Crystal & System & Functional & Remark & Net Ni growth per cycle (300 °C) [atoms/nm²] & Net Ni growth per cycle (400 °C) [atoms/nm²] \\
\hline
thermal ALD of Ni on Ni(111) from Ni(CH2CHCH2)Cp, then O2 & doses: 10 Pa for 2 s then 100 Pa for 10 s, with 5 s purges & a mean-field microkinetic model on r²SCAN+rVV10//rev-vdW-DF2 (worse than guessing on published processes) & this model missed its lab check; the growth of metal is probably false, as such processes give oxides; the model has no sink for the precursor's carbon, so any that stays limits growth; saturation is unsure, as dense layers rebuild the surface; self-limited growth & 2.8 & 3.0 \\